First-principles data

tetragonal ZnAl2GeSb4 (#121), temperature: 300, mass of: Al, mass: 112.4 by Boltzmann equation in r2SCAN, with Al's mass set to 112.4 -> relative coherence contribution to the lattice thermal conductivity at 300 K (BTE, r2SCAN, one element's mass changed) 0.56 %, four-phonon contribution to the total scattering rate of heat-carrying phonons at 300 K with one element's mass modified (BTE, r2SCAN) 12.2 %, mean free path Λ_50 at which the normalized cumulative κ_lat reaches 0.5 (r²SCAN BTE, one element's mass modified, T = 300 K) 257.5 nm, BTE-calculated LTC along the a axis at 300 K using r2SCAN with one element assigned a different mass 18.48 W m-1 K-1, r2SCAN lattice thermal conductivity κ_lat in the b direction at 300 K from the Boltzmann transport equation with one element's mass altered 18.48 W m-1 K-1, c-axis lattice thermal conductivity at 300 K from the Boltzmann transport equation in r2SCAN with the atomic mass of one element altered 17.99 W m-1 K-1
monoclinic RhVO4 (#12) by r2SCAN+U -> density 4.95 g/cm³, decomposition energy (negative if stable) 23 meV/atom
rhombohedral LaBi3Ge3Se9S3 (#161) by DFT-r2SCAN -> formation enthalpy -0.6 eV atom⁻¹
cubic YPd3O4 (#223) by DFT-PBEsol -> magnetization M 0.0 μB/atom
olivine Fe2GeS4 by DFT-r2SCAN -> average volume per atom 19 Å³ per atom
BaGaSi5 (Pnma) by DFT-PBEsol -> formation enthalpy -0.2 eV atom⁻¹
orthorhombic PbHf3O8 (#71) by DFT-HSE06 -> magnetization M 0.0 μB/atom
monoclinic GeSe2 (#14) by r2SCAN+rVV10 -> magnetization M 0.0 μB/atom
hexagonal CoBe2 (#189), (11-20) facet, non-spin-polarized by DFT-r2SCAN -> E_surf 2.6 J m⁻²
rhombohedral SnP2Se3S3 (#146) by r2SCAN+rVV10 -> magnetization M 0.0 μB/atom
Fe2Mo3O8 (P63mc) by r2SCANh -> formation enthalpy -1.9 eV atom⁻¹
monoclinic Pt5Hf4SnS20 (#10) by G0W0 with spin-orbit coupling -> calculated VBM–CBM gap 1.5 eV
tetragonal Mo2Tc (#139) by r2SCAN with the coupling to phonons -> Sommerfeld constant γ from r2SCAN 13.11 mJ/(mol K²)
rhombohedral Na5Cr3O6 (#166) by DFT-r2SCAN -> shear modulus 28 GPa, Young's modulus 76 GPa
cubic ordered Hf0.75Zr0.25N (#221) by r2SCAN, from the Fermi surface -> average Drude plasma frequency 9.06 eV
Nb2GaC MAX phase by DFT-r2SCAN -> incompressibility 188 GPa